DFT results

formula; theory; remark; result
Im3̄m K (110) deposited on P4/nmm InBi (102), fit 2; r2SCAN+rVV10; -; "work of separation W_sep 0.964 J/m²; minimum interfacial distance 3.32 Å; ΔΦ (K relative to InBi) -1.79 eV"
Ia3̄ La₂O₃ (110) deposited on F4̄3m GaP (110); r2SCAN+rVV10; -; "work of separation W_sep 1.41 J/m²; minimum interfacial distance 1.91 Å; interface dipole -3.30 eV"
F-43m CdS(110) on I-42d CuGaSe2(101); r2SCAN+rVV10; -; "work of separation W_sep 0.531 J/m²; minimum interfacial distance 2.18 Å; interface dipole 0.289 eV"
Fm3̄m CaF₂ (110) deposited on P2/c GdTaO₄ (001), fit 3; r2SCAN+rVV10; -; "work of separation W_sep 1.18 J/m²; minimum interfacial distance 2.21 Å; interface dipole -2.07 eV"
Im3̄m Fe (100) deposited on P4/nmm BiOCl (001); r2SCAN+rVV10; this method failed a lab check: work of separation; work of separation W_sep 0.539 J/m²
P63/mmc MoSe2(0001) on Fd-3m ZnCr2O4(111); r2SCAN+rVV10; -; "work of separation W_sep 0.301 J/m²; minimum interfacial distance 2.62 Å; interface dipole -0.386 eV"
Fm3̄m Co₂FeAl (100) deposited on Cmcm Sr₃Sn₂O₇ (100); r2SCAN+rVV10; this method failed a lab check: work of separation; work of separation W_sep 1.25 J/m²
F4̄3m ZnS (110) deposited on I4̄2d CuGaSe₂ (110); r2SCAN+rVV10; -; "work of separation W_sep 1.17 J/m²; minimum interfacial distance 2.25 Å; interface dipole -0.0960 eV"
I4₁/amd TiO₂ (101) deposited on R3̄c Ba₃W₂O₉ (011̄2); r2SCAN+rVV10; -; "work of separation W_sep 0.624 J/m²; minimum interfacial distance 2.00 Å; interface dipole 1.08 eV"
Fm3̄m Pt (100) deposited on Fm3̄m SrO (100); r2SCAN+rVV10; this method failed a lab check: work of separation; work of separation W_sep 1.29 J/m²
P-421m AgYTe2(100) on I4/m Ba2CaWO6(112); r2SCAN+rVV10; -; "work of separation W_sep 1.13 J/m²; minimum interfacial distance 2.15 Å; interface dipole 2.70 eV"
Fm3̄m MgO (100) deposited on P3̄m1 SrZn₂As₂ (0001), fit 2; r2SCAN+rVV10; -; "work of separation W_sep 0.628 J/m²; minimum interfacial distance 2.18 Å; interface dipole -1.51 eV"
Fm3̄m AgCl (100) deposited on Pnma CaSnO₃ (010); r2SCAN+rVV10; -; "work of separation W_sep 1.32 J/m²; minimum interfacial distance 2.30 Å; interface dipole -0.0835 eV"
I41/amd YSi2(001) on Pnma SrHfO3(010); r2SCAN+rVV10; this method failed a lab check: work of separation; work of separation W_sep 1.28 J/m²
P4/nmm BiOCl (001) deposited on Cmcm Sr₂Ta₂O₇ (010); r2SCAN+rVV10; -; "work of separation W_sep 0.435 J/m²; minimum interfacial distance 2.95 Å; interface dipole 0.151 eV"
Fm3̄m NaI (100) deposited on Pnna GeAsSe (001); r2SCAN+rVV10; -; "work of separation W_sep 0.184 J/m²; minimum interfacial distance 3.35 Å; interface dipole 0.0249 eV"
F-43m GaP(110) on R-3 ZnSnF6(01-12); r2SCAN+rVV10; -; "work of separation W_sep 0.667 J/m²; minimum interfacial distance 1.98 Å; interface dipole -1.55 eV"
Pm-3m LaPd3(111) on Fd-3m HfW2(111); r2SCAN+rVV10; -; "work of separation W_sep 4.33 J/m²; minimum interfacial distance 2.71 Å; ΔΦ (LaPd₃ relative to HfW₂) -1.42 eV"
Pm3̄m HfRu (110) deposited on Fm3̄m CdF₂ (111), fit 2; r2SCAN+rVV10; this method failed a lab check: work of separation; work of separation W_sep 2.12 J/m²
Fm3̄m RbF (100) deposited on I4₁/a BaWO₄ (001); r2SCAN+rVV10; -; "work of separation W_sep 0.519 J/m²; minimum interfacial distance 2.63 Å; interface dipole -1.55 eV"
Fm3̄m Rh (111) deposited on Fddd TiSi₂ (001), fit 2; r2SCAN+rVV10; -; "work of separation W_sep 5.73 J/m²; minimum interfacial distance 2.39 Å; ΔΦ (Rh relative to TiSi₂) 1.52 eV"
Fm-3m TiN(100) on P42/mnm CrO2(110); r2SCAN+rVV10; -; "work of separation W_sep 2.88 J/m²; minimum interfacial distance 1.77 Å; ΔΦ (TiN relative to CrO₂) -3.19 eV"
I4̄ ZnGa₂Se₄ (100) deposited on F4̄3m ZnSe (100); r2SCAN+rVV10; -; "work of separation W_sep 1.58 J/m²; minimum interfacial distance 2.36 Å; interface dipole -0.579 eV"
Fm3̄m Ag (100) deposited on P6/mmm HfB₂ (101̄1); r2SCAN+rVV10; -; "work of separation W_sep 2.42 J/m²; minimum interfacial distance 2.25 Å; ΔΦ (Ag relative to HfB₂) -0.0333 eV"
P6/mmm NbAu₂ (112̄0) deposited on Fm3̄m SrS (100); r2SCAN+rVV10; this method failed a lab check: work of separation; work of separation W_sep 1.18 J/m²
P63/mmc Na3P(0001) on F-43m InP(111)B; r2SCAN+rVV10; -; "work of separation W_sep 1.16 J/m²; minimum interfacial distance 2.46 Å; interface dipole -1.64 eV"
I4₁/a CaMoO₄ (101) deposited on C2/c GdNbO₄ (110), fit 2; r2SCAN+rVV10; -; "work of separation W_sep 1.48 J/m²; minimum interfacial distance 2.33 Å; interface dipole 0.411 eV"
Fm3̄m Ni (100) deposited on I4/mmm SnF₄ (001); r2SCAN+rVV10; this method failed a lab check: work of separation; work of separation W_sep 0.723 J/m²
R3̄m YOF (0001) deposited on R3̄m Al₄C₃ (0001); r2SCAN+rVV10; -; "work of separation W_sep 0.454 J/m²; minimum interfacial distance 1.93 Å; interface dipole -0.766 eV"
Fm3̄m NaBr (100) deposited on C2/c Ba₂ZnO₃ (001); r2SCAN+rVV10; -; "work of separation W_sep 0.522 J/m²; minimum interfacial distance 2.38 Å; interface dipole 1.06 eV"
stack of two ZrSe₂ monolayers; r2SCAN+rVV10; this method failed a lab check: work of separation; ideal work of separation 0.289 J/m²
P4̄m2 AlGaAs₂ (112) [zincblende (110)] deposited on P3̄m1 SnSe₂ (0001); r2SCAN+rVV10; -; "work of separation W_sep 0.240 J/m²; minimum interfacial distance 2.39 Å; interface dipole -0.578 eV"